With DFT (PBEsol), we obtain for MoVAs$_{2}$ [P-3m1] an elastic modulus C$_{13}$ of 149.8 GPa, an elastic modulus C$_{33}$ of 360.4 GPa, an elastic modulus C$_{44}$ of 202.4 GPa, a ħω_p (directional average) of 3.711 eV, an unscreened plasma energy in the basal plane of 3.524 eV and an unscreened plasma frequency along c of 4.059 eV. With DFT (PBEsol), we obtain for RhLuH$_{6}$ [R-3m] an elastic modulus C$_{13}$ of 51.94 GPa, an elastic modulus C$_{33}$ of 142.6 GPa, an elastic modulus C$_{44}$ of 38.50 GPa, a Poisson's ratio ν$_{H}$ in the Hill approximation of 0.263, a longitudinal sound velocity v$_{l}$ (polycrystalline) of 4.480 km s⁻¹ and a transverse wave speed c$_{T}$ in a polycrystalline solid of 2.540 km s⁻¹. With DFT (PBEsol), we obtain for AuPd$_{2}$Zr [I4/mmm] an elastic modulus C$_{13}$ of 147.9 GPa, an elastic modulus C$_{33}$ of 273.1 GPa, an elastic modulus C$_{44}$ of 94.29 GPa, a Poisson's ratio ν$_{H}$ in the Hill approximation of 0.321, a longitudinal sound velocity v$_{l}$ (polycrystalline) of 4.781 km s⁻¹ and a transverse wave speed c$_{T}$ in a polycrystalline solid of 2.454 km s⁻¹. Calculations on Mg$_{2}$PAt [I-42d] with DFT (PBEsol) yield an elastic modulus C$_{13}$ of 29.30 GPa, an elastic modulus C$_{33}$ of 44.87 GPa, an elastic modulus C$_{44}$ of 14.29 GPa, a Poisson's ratio ν$_{H}$ in the Hill approximation of 0.360, a longitudinal sound velocity v$_{l}$ (polycrystalline) of 3.442 km s⁻¹ and a transverse wave speed c$_{T}$ in a polycrystalline solid of 1.608 km s⁻¹. With DFT (PBEsol), we obtain for KNbS2 [P-6m2] an elastic modulus C$_{13}$ of 34.68 GPa, an elastic modulus C$_{33}$ of 165.6 GPa, an elastic modulus C$_{44}$ of 43.88 GPa, a Poisson's ratio ν$_{H}$ in the Hill approximation of 0.239, a longitudinal sound velocity v$_{l}$ (polycrystalline) of 5.869 km s⁻¹ and a transverse wave speed c$_{T}$ in a polycrystalline solid of 3.438 km s⁻¹. Calculations on TiCu$_{3}$ [Fm-3m] with WC yield an elastic modulus C$_{13}$ of 158.6 GPa, an elastic modulus C$_{33}$ of 207.3 GPa, an elastic modulus C$_{44}$ of 122.7 GPa and a Poisson's ratio ν$_{H}$ in the Hill approximation of 0.352. Calculations on AuSr$_{2}$LiO$_{4}$ [P4/mmm] with HSE06 hybrid DFT yield an elastic modulus C$_{13}$ of 30.13 GPa, an elastic modulus C$_{33}$ of 168.0 GPa, an elastic modulus C$_{44}$ of 36.60 GPa, a Poisson's ratio ν$_{H}$ in the Hill approximation of 0.288, a longitudinal sound velocity v$_{l}$ (polycrystalline) of 4.896 km s⁻¹ and a transverse wave speed c$_{T}$ in a polycrystalline solid of 2.672 km s⁻¹. Calculations on PtPd2Cd [P4/mmm] with DFT (PBEsol) yield an elastic modulus C$_{13}$ of 175.2 GPa, an elastic modulus C$_{33}$ of 217.7 GPa, an elastic modulus C$_{44}$ of 82.14 GPa, a Poisson's ratio ν$_{H}$ in the Hill approximation of 0.382, a longitudinal sound velocity v$_{l}$ (polycrystalline) of 4.247 km s⁻¹ and a transverse wave speed c$_{T}$ in a polycrystalline solid of 1.857 km s⁻¹. Calculations on PdRhTa$_{2}$ [P4/mmm] with HSE06 hybrid DFT yield an elastic modulus C$_{13}$ of 150.4 GPa, an elastic modulus C$_{33}$ of 412.5 GPa, an elastic modulus C$_{44}$ of 117.9 GPa, a Poisson's ratio ν$_{H}$ in the Hill approximation of 0.336, a longitudinal sound velocity v$_{l}$ (polycrystalline) of 4.857 km s⁻¹ and a transverse wave speed c$_{T}$ in a polycrystalline solid of 2.413 km s⁻¹. With DFT (PBEsol), we obtain for SnZr$_{2}$Pb$_{3}$O$_{9}$ [P3m1] an elastic modulus C$_{13}$ of 82.91 GPa, an elastic modulus C$_{33}$ of 193.8 GPa, an elastic modulus C$_{44}$ of 39.16 GPa, a Poisson's ratio ν$_{H}$ in the Hill approximation of 0.321, a longitudinal sound velocity v$_{l}$ (polycrystalline) of 4.971 km s⁻¹ and a transverse wave speed c$_{T}$ in a polycrystalline solid of 2.553 km s⁻¹. With DFT (PBEsol), we obtain for Zn$_{2}$Mg$_{2}$Se$_{3}$Te [R3m] an elastic modulus C$_{13}$ of 32.86 GPa, an elastic modulus C$_{33}$ of 88.34 GPa, an elastic modulus C$_{44}$ of 16.09 GPa, a Poisson's ratio ν$_{H}$ in the Hill approximation of 0.332, a longitudinal sound velocity v$_{l}$ (polycrystalline) of 4.193 km s⁻¹ and a transverse wave speed c$_{T}$ in a polycrystalline solid of 2.102 km s⁻¹. Calculations on Ni$_{5}$Cr [P-62m] with DFT (PBEsol) yield an elastic modulus C$_{13}$ of 152.1 GPa, an elastic modulus C$_{33}$ of 418.5 GPa, an elastic modulus C$_{44}$ of 63.44 GPa, a highest spin magnetic moment among all atomic sites of 0.278 Bohr magnetons, a Poisson's ratio ν$_{H}$ in the Hill approximation of 0.338 and a longitudinal sound velocity v$_{l}$ (polycrystalline) of 6.293 km s⁻¹. With optB86b-vdW, we obtain for AgNaC$_{2}$ [P4/mmm] an elastic modulus C$_{13}$ of 3.66 GPa, an elastic modulus C$_{33}$ of 374.9 GPa, an elastic modulus C$_{44}$ of 3.02 GPa and a Poisson's ratio ν$_{H}$ in the Hill approximation of 0.294. Calculations on CsMgSb [P4/nmm] with DFT (PBEsol) yield an elastic modulus C$_{13}$ of 11.85 GPa, an elastic modulus C$_{33}$ of 27.43 GPa, an elastic modulus C$_{44}$ of 8.19 GPa, a Poisson's ratio ν$_{H}$ in the Hill approximation of 0.238, a longitudinal sound velocity v$_{l}$ (polycrystalline) of 2.894 km s⁻¹ and a transverse wave speed c$_{T}$ in a polycrystalline solid of 1.696 km s⁻¹. Calculations on Zn$_{3}$Mg$_{2}$Se$_{5}$ [R3m] with DFT (PBEsol) yield an elastic modulus C$_{13}$ of 35.97 GPa, an elastic modulus C$_{33}$ of 101.8 GPa, an elastic modulus C$_{44}$ of 16.36 GPa, a Poisson's ratio ν$_{H}$ in the Hill approximation of 0.335, a longitudinal sound velocity v$_{l}$ (polycrystalline) of 4.361 km s⁻¹ and a transverse wave speed c$_{T}$ in a polycrystalline solid of 2.172 km s⁻¹. Calculations on Sn$_{3}$ZrS$_{8}$ [R-3m] with HSE06+D3(BJ) yield an elastic modulus C$_{13}$ of 14.75 GPa, an elastic modulus C$_{33}$ of 42.19 GPa, an elastic modulus C$_{44}$ of 11.67 GPa and a Poisson's ratio ν$_{H}$ in the Hill approximation of 0.252. With HSE06 hybrid DFT, we obtain for Mg$_{2}$SrPAs [P3m1] an elastic modulus C$_{13}$ of 27.11 GPa, an elastic modulus C$_{33}$ of 100.5 GPa, an elastic modulus C$_{44}$ of 45.08 GPa, a Poisson's ratio ν$_{H}$ in the Hill approximation of 0.199, a longitudinal sound velocity v$_{l}$ (polycrystalline) of 5.737 km s⁻¹ and a transverse wave speed c$_{T}$ in a polycrystalline solid of 3.515 km s⁻¹. Calculations on MgPb2SSe2 [P-3m1] with DFT (PBEsol) yield an elastic modulus C$_{13}$ of 45.18 GPa, an elastic modulus C$_{33}$ of 91.85 GPa, an elastic modulus C$_{44}$ of 41.64 GPa, a Poisson's ratio ν$_{H}$ in the Hill approximation of 0.283, a longitudinal sound velocity v$_{l}$ (polycrystalline) of 3.768 km s⁻¹ and a transverse wave speed c$_{T}$ in a polycrystalline solid of 2.073 km s⁻¹. With DFT (PBEsol), we obtain for HgLiKSe$_{2}$ [I-4m2] an elastic modulus C$_{13}$ of 13.54 GPa, an elastic modulus C$_{33}$ of 41.87 GPa, an elastic modulus C$_{44}$ of 4.94 GPa, a Poisson's ratio ν$_{H}$ in the Hill approximation of 0.321, a longitudinal sound velocity v$_{l}$ (polycrystalline) of 2.708 km s⁻¹ and a transverse wave speed c$_{T}$ in a polycrystalline solid of 1.390 km s⁻¹. With HSE06 hybrid DFT, we obtain for Co2FeZn [P4/mmm] (remark: doubtful: it relaxed to a cell whose proportions differ from the given one's by over 8%) an elastic modulus C$_{13}$ of 109.7 GPa, an elastic modulus C$_{33}$ of 204.5 GPa, an elastic modulus C$_{44}$ of 123.5 GPa, a highest spin magnetic moment among all atomic sites of 3.416 Bohr magnetons, a Poisson's ratio ν$_{H}$ in the Hill approximation of 0.306 and a longitudinal sound velocity v$_{l}$ (polycrystalline) of 5.057 km s⁻¹. Calculations on AlPdTa [I4mm] with HSE06 hybrid DFT yield an elastic modulus C$_{13}$ of 137.6 GPa, an elastic modulus C$_{33}$ of 279.4 GPa, an elastic modulus C$_{44}$ of 119.4 GPa, a Poisson's ratio ν$_{H}$ in the Hill approximation of 0.294, a longitudinal sound velocity v$_{l}$ (polycrystalline) of 5.223 km s⁻¹ and a transverse wave speed c$_{T}$ in a polycrystalline solid of 2.823 km s⁻¹. Calculations on Ba$_{4}$PBiO [I4mm] with HSEsol yield an elastic modulus C$_{13}$ of 22.74 GPa, an elastic modulus C$_{33}$ of 69.03 GPa, an elastic modulus C$_{44}$ of 17.13 GPa, a Poisson's ratio ν$_{H}$ in the Hill approximation of 0.284, a longitudinal sound velocity v$_{l}$ (polycrystalline) of 3.400 km s⁻¹ and a transverse wave speed c$_{T}$ in a polycrystalline solid of 1.868 km s⁻¹. With DFT (PBEsol), we obtain for Au$_{2}$IrHf [P4/mmm] an elastic modulus C$_{13}$ of 183.1 GPa, an elastic modulus C$_{33}$ of 263.3 GPa, an elastic modulus C$_{44}$ of 83.88 GPa, a ħω_p (directional average) of 4.015 eV, an unscreened plasma energy in the basal plane of 4.497 eV and an unscreened plasma frequency along c of 2.812 eV. Calculations on RbLi2PBr6 [R-3] with optB88-vdW yield an elastic modulus C$_{13}$ of 10.03 GPa, an elastic modulus C$_{33}$ of 22.62 GPa, an elastic modulus C$_{44}$ of 6.53 GPa, a Poisson's ratio ν$_{H}$ in the Hill approximation of 0.287, a longitudinal sound velocity v$_{l}$ (polycrystalline) of 2.978 km s⁻¹ and a transverse wave speed c$_{T}$ in a polycrystalline solid of 1.629 km s⁻¹.